Formula & Space group & Case & Method & Remark & Result & experiment \\
\hline
Au$_{2}$Cu$_{2}$SnIn & I4mm & - & DFT-PBEsol & - & bulk elastic modulus 114 GPa & - \\
TiIr3 & P63/mmc & - & DFT-HSE06 & - & DOS within ~0.2 eV of E$_{F}$ 0.571 states/eV per atom & - \\
Hf$_{2}$SiN & P6$_{3}$/mmc & - & MS2 & - & DOS within ~0.2 eV of E$_{F}$ 0.323 states/eV per atom & - \\
Si$_{7}$Ge & I$\bar{4}$2m & - & DFT-r2SCAN & - & wavenumber of the lowest-lying optical phonon at the Brillouin zone centre (negative if imaginary) 138.9 cm^-1; Tr(κ$_{L}$)/3 at 300 K 61.62 W m⁻¹ K⁻¹; lattice thermal conductivity perpendicular to the c axis at 300 K 63.22 W m⁻¹ K⁻¹; κ$_{L}$,c(300 K) 58.43 W m⁻¹ K⁻¹; average κ$_{L}$ at 300 K (isotopically pure) 68.10 W m⁻¹ K⁻¹ & - \\
ScZn$_{3}$ & Pm$\bar{3}$m & - & DFT-r2SCAN & - & heat of formation -0.27 eV per atom & - \\
Ta$_{3}$V$_{3}$Se$_{4}$ & Amm2 & - & DFT-HSE06 & - & DOS within ~0.4 eV of E$_{F}$ 0.612 states/eV per atom & - \\
Al$_{4}$NAs$_{2}$Sb & I$\bar{4}$ & fixed Ga$_{4}$NAs$_{2}$Sb cell & TASK & - & calculated electronic band gap 0.94 eV & - \\
Fr$_{6}$Se$_{2}$IBr & P$\bar{6}$m2 & -1% (0001) biaxial strain & DFT-r2SCAN & - & volume per atom 58.6 Å³/atom & - \\
Ru$_{5}$Pb$_{3}$ & Cmmm & - & PET-OMat-S (machine-learned potential) & - & VRH shear modulus G 36.81 GPa; Young's modulus E in the Hill approximation 102.2 GPa; isotropic Poisson ratio (VRH) 0.388; longitudinal wave velocity of the polycrystalline aggregate 3.871 km s⁻¹; polycrystalline transverse sound velocity 1.658 km s⁻¹; θ$_{D}$ from elastic constants 215.0 K & - \\
Pb$_{2}$ZrNbO$_{6}$ & R3m & - & AM05 & - & volume per atom 14.1 Å³/atom & - \\
Ba4SbTe2Cl & I4/mmm & - & r2SCAN+D4 & - & harmonic mean of the directional hole effective masses 0.410 m_0 & - \\
LaAu$_{4}$ & I4/mmm & - & vdW-DF-C09 & - & volume per atom 21.1 Å³/atom & - \\
BaMgPd$_{2}$ & R$\bar{3}$m & - & DFT-HSE06 & - & volume per atom 25.3 Å³/atom & - \\
Ca$_{2}$PtPd & P4/mmm & - & DFT-PBEsol & - & wavenumber of the lowest-lying optical phonon at the Brillouin zone centre (negative if imaginary) 71.82 cm^-1; ab-plane electron-phonon resistivity at 300 K 10.76 micro-ohm cm; 300 K lattice-scattering resistivity along c 4.453 micro-ohm cm; EPC constant λ 0.129; conduction-electron mean free path at 300 K 26.62 nm & - \\
Ta$_{2}$V$_{3}$ & Fmmm & at 12 GPa & PBEsol+DMFT & - & highest long-lived on-site d-electron moment in the paramagnetic (PM) phase 0.272 μB; max. instantaneous d moment 1.881 μB; ratio of the quasiparticle effective mass to the band mass 1.208 & - \\
In$_{2}$AlGaSe$_{4}$ & Cm & - & AK13 & - & harmonic mean of the directional hole effective masses 0.552 m_0 & - \\
Mg$_{2}$Cd$_{2}$Zn$_{2}$Se$_{5}$S & C2 & - & DFT-r2SCAN & - & harmonic mean of the directional hole effective masses 0.417 m_0; highest Gamma-point phonon wavenumber of the calculated cell 330.8 cm^-1; enthalpy of mixing ΔH$_{mix}$ from the Imm2 end members MgCdZnS$_{3}$ and MgCdZnSe$_{3}$ 0.045 meV atom⁻¹ & - \\
delta-Pd2Al3 & P-3m1 & +2% biaxial strain in the (11-20) plane & DFT-PBEsol & - & calculated electronic band gap 0.00 eV & - \\
CoIn$_{2}$ & P4/mmm & - & MS1 & - & DOS within ~0.2 eV of E$_{F}$ 0.598 states/eV per atom; Fermi-surface average of v$_{F}$ 5.522 10⁵ m/s & - \\
CaAl2O4 & P21/m & - & DFT-r2SCAN & - & wavenumber of the lowest-lying optical phonon at the Brillouin zone centre (negative if imaginary) 157.1 cm^-1; ⟨ε$_{∞}$⟩ 3.083; polarization-averaged long-wavelength refractive index 1.756 & CaAl2O4 (P21/c): refractive index = 1.643 (at 589 nm) \\
Ba$_{2}$PbF$_{6}$ & Immm & - & optB88-vdW & - & bulk elastic modulus 75 GPa & - \\
MgLaCo2P2 & P-3m1 & - & PET-OMat-S (machine-learned potential) & without LO-TO splitting & ω$_{max}$(Γ) 384 cm^-1 & - \\
Th$_{3}$As$_{4}$ & R$\bar{3}$m & - & DFT-PBEsol & - & crystal density 9.039 g cm⁻³; mean distance to the closest neighbouring atom 2.920 Å; a 4.832 Å; c-axis length 27.14 Å; average first-shell bond length around the As site 2.927 Å & - \\
ScAu4Zn3 & P4/mmm & - & PET-OMAD-S (machine-learned potential) & without LO-TO splitting & ω$_{max}$(Γ) 226 cm^-1 & - \\